## Cu₄SiGeSe₆ (space group Cm, no. 8)
mBEEF results
remark: doubtful: it includes the strain energy of another functional's geometry
enthalpy of formation: -0.26 eV/atom

## Y₂Si₃ (space group Imm2, no. 44)
MACE-MPA-0 (machine-learned potential) results
enthalpy of formation: -0.64 eV/atom

## In₂Sc₂O (space group R3̄m, no. 166)
GGA-PBEsol results
enthalpy of formation: -1.40 eV/atom

## Y4AuZn (space group P4/mmm)
HSE06 results
enthalpy of formation: -0.41 eV/atom

## Ru₂Mo₃Cr (space group R3̄m, no. 166)
GGA-PBEsol results
enthalpy of formation: 0.29 eV/atom

## CsInC2S6 (space group R-3)
LDA results
remark: doubtful: it includes the strain energy of another functional's geometry
enthalpy of formation: -0.22 eV/atom

## rutile-type RuO₂
revTPSS results
enthalpy of formation: -0.96 eV/atom
lab value: formation enthalpy = -304.6 kJ/mol (298 K)

## In₂Ga₃P₃Bi₂ (space group R3m, no. 160)
optB86b-vdW results
remark: doubtful: it includes the strain energy of another functional's geometry
enthalpy of formation: -0.05 eV/atom

## Ag3Tl3Te5Se (space group Cm)
PET-MAD-S 1.6 (machine-learned potential) results
enthalpy of formation: -0.16 eV/atom

## NiSi2 (space group P4/mmm)
OFR2 results
enthalpy of formation: -0.16 eV/atom
lab value: NiSi2 (Fm-3m): formation enthalpy = -94.2 kJ/mol (298 K)

## NbKRb₂O₄ (space group I4̄2m, no. 121)
HSE06 results
enthalpy of formation: -2.19 eV/atom

## WYbF₆ (space group Fm3̄m, no. 225)
GGA-PBEsol results
enthalpy of formation: -2.81 eV/atom

## LaLiS₂ (space group R3m, no. 160)
vdW-DF-C09 results
enthalpy of formation: -1.95 eV/atom

## MoWN (space group Pmmn)
r²SCAN results
enthalpy of formation: -0.27 eV/atom

## KRb3Tl2I6 (space group C2)
SOGGA results
enthalpy of formation: -1.29 eV/atom

## GaLaF₆ (space group Fm3̄m, no. 225)
HSE06 results
enthalpy of formation: -3.56 eV/atom

## In4P3As (space group P-43m)
r²SCAN results
enthalpy of formation: -0.37 eV/atom

## Ga2AlB2As5 (space group R3m)
r²SCAN+rVV10+SOC results
enthalpy of formation: -0.15 eV/atom

## Zn₂ZrLaSb₂ (space group P3̄m1, no. 164)
SevenNet-0 (machine-learned potential) results
enthalpy of formation: -0.49 eV/atom

## Sn₂Ru₂ZrHf (space group P4̄m2, no. 115)
r²SCAN+SOC results
enthalpy of formation: -0.37 eV/atom

## ScSH (space group P6̄m2, no. 187)
LDA results
enthalpy of formation: -1.66 eV/atom

## SrZnGeS4 (space group I-4)
r²SCAN results
enthalpy of formation: -1.20 eV/atom

## GaAu₂ (space group P6₃/mmc, no. 194)
MS-B86bl results
enthalpy of formation: -0.16 eV/atom

## Rb₅Cs₃Te₄ (space group Pm, no. 6)
r²SCAN results
enthalpy of formation: -1.21 eV/atom

## TiRu2In (space group Fm-3m)
r²SCAN results
enthalpy of formation: -0.43 eV/atom

## PtRhGe (space group F4̄3m, no. 216)
r²SCAN results
enthalpy of formation: -0.51 eV/atom

## Ag₃V (space group Pm3̄m, no. 221)
SevenNet-l3i5 (machine-learned potential) results
enthalpy of formation: 0.34 eV/atom

## HfVN2 (space group I41/amd)
r²SCAN+rVV10 results
remark: not the ground state
enthalpy of formation: -1.65 eV/atom

## AuPtLaAl (space group R3m, no. 160)
r²SCAN results
enthalpy of formation: -0.99 eV/atom

## Al₅P₄As (space group Imm2, no. 44)
r²SCAN results
enthalpy of formation: -0.72 eV/atom

## Al₅P₂As₂Bi (space group R3m, no. 160)
r²SCAN+D3(BJ)-ATM results
enthalpy of formation: -0.46 eV/atom

## Cu2GeSTeSe (space group P21)
r²SCAN results
enthalpy of formation: -0.23 eV/atom